DFT (r2SCAN) run on LiSr₃RuO₆ in R3̄c finished: ρ = 5.21 g cm⁻³, energy above the convex hull of competing phases = -64 meV atom⁻¹, cohesive energy = 5.22 eV per atom
r2SCAN+rVV10 run on Ba₄BiSbO in I4mm finished: ρ = 5.80 g cm⁻³, energy above the convex hull of competing phases = -3 meV atom⁻¹, cohesive energy = 4.22 eV per atom
r2SCAN+U run on ScVO₃ in Ibca finished: ρ = 4.29 g cm⁻³, energy above the convex hull of competing phases = 11 meV atom⁻¹
DFT (r2SCAN) run on NaBr in P6₃/mmc finished: ρ = 2.66 g cm⁻³, energy above the convex hull of competing phases = 56 meV atom⁻¹, cohesive energy = 2.95 eV per atom; vs experiment: NaBr (Fm-3m): cohesive energy 3.025 eV per atom (298 K); NaBr (cubic, Fm-3m): density 3.2 g/cm³ (298 K)